DFT results

At the r2SCAN meta-GGA level, a freestanding 0.61-nm-diameter nanowire oriented along the [110] direction of Ni-Al compound NiAl (space group Pm-3m) (10 atoms per repeat, as Al5Ni5, 300 K, current along the wire) (remark: not checked against measurements; magnetic here, unlike the bulk, perhaps spuriously; functionals differ widely on its moments; its moments gain little, and may vanish with more k-points) shows a ballistic conductance at E − EF = -0.2 eV of 3.60 G₀, a ballistic conductance at E − EF = -0.1 eV of 4.08 G₀, a ballistic conductance at E − EF = +0.1 eV of 3.65 G₀ and a ballistic conductance at E − EF = +0.2 eV of 4.38 G₀.

At the RPBE on rescaled r²SCAN geometries level, a freestanding 1.91-nm-diameter nanowire oriented along the [001] direction of Cu-Al compound CuAl2 (space group I4/mcm) (96 atoms per repeat, as Al64Cu32, 300 K, current along the wire) (remark: not checked against measurements; the k-mesh may miscount a channel) shows a ballistic conductance at E − EF = -0.2 eV of 20.2 G₀, a ballistic conductance at E − EF = -0.1 eV of 21.8 G₀, a ballistic conductance at E − EF = +0.1 eV of 29.1 G₀ and a ballistic conductance at E − EF = +0.2 eV of 25.7 G₀.

At the RPBE on rescaled r²SCAN geometries level, a free-standing 0.99 nm diameter [0001] nanowire of Ru (space group P63/mmc) (24 atoms per repeat, 300 K, current along the wire) (remark: not checked against measurements; functionals differ widely on its moments) shows a ballistic conductance of 7.44 G₀, a ballistic conductance normalised to cross-sectional area of 0.741 ×10¹⁵ S/m², a per-area ballistic conductance ratio (G/A)/(G/A)_bulk of 0.449, a σ/σ_bulk (same constant τ) of 0.127 and a fraction of the ballistic conductance carried by the more conductive spin channel of 50 %.

According to PBEsol + non-self-consistent spin-orbit coupling on rescaled r²SCAN geometries, a freestanding 1.2-nm-diameter nanowire oriented along the [110] direction of Pt-Al compound PtAl (space group P2_13) (54 atoms per repeat, as Al27Pt27, 300 K, current along the wire) (remark: not checked against measurements) has a ballistic conductance at E − EF = -0.2 eV of 2.56 G₀, a ballistic conductance at E − EF = -0.1 eV of 2.83 G₀, a ballistic conductance at E − EF = +0.1 eV of 3.12 G₀ and a ballistic conductance at E − EF = +0.2 eV of 2.83 G₀.